Simulation summary

MgAl2O4 spinel in Fd-3m, K on Al's site / r²SCAN / Bader charge of the K atom in charge state -2 0.73 e
cubic Sc₂O₃, K interstitial / r²SCAN / Bader charge of the K atom in charge state +1 0.72 e / Bader charge of the K atom in charge state 0 0.72 e